DFT results

Q: What does RPBE give for the fcc Rh(111) / 7 atomic planes of N-terminated rock-salt TaN(111) / fcc Rh(111) junction (listed from the bottom up, matched at 4:3:4 surface cells, strained by up to 0.1%, each crystal's close-packed rows turned from the last one's by 30° then 30°, the two leads aligned) (remark: the same calculation in r2SCAN missed its lab check; an idealized interface; a layer is distorted or partly rebuilt; counted to the lower form of the bare face)?
A: The Wad of the Rh(bottom)/TaN interface is 1.36 J/m2 and the thermodynamic work of adhesion, upper rhodium on TaN is 1.36 J/m2.

Task: estimate the r2SCAN result for the face-centred cubic Ir(111) contact with a 7-atomic-layer rocksalt-structure TaN(111) interlayer, N-terminated (listed from the bottom up, matched at 4:3:4 surface cells, strained by up to 0.7%, each crystal's close-packed rows turned from the last one's by 30° then 30°, the two leads aligned) (remark: this method missed its lab check; an idealized interface; a layer is distorted or partly rebuilt; counted to the lower form of the bare face).
Answer: Wad of the Ir(bottom)/TaN interface 2.36 J/m2 and thermodynamic work of adhesion, upper iridium on TaN 2.36 J/m2